| Formula | Symmetry | Functional | Effective mass of electrons [m0] |
|---|---|---|---|
| monoclinic Zn₅S₂SeTe₂ | Cm | DFT (r2SCAN) | 0.14 |
| rhombohedral rubidium platinum selenide RbPt₂Se₃ | R3̄m | DFT-PBEsol | 0.35 |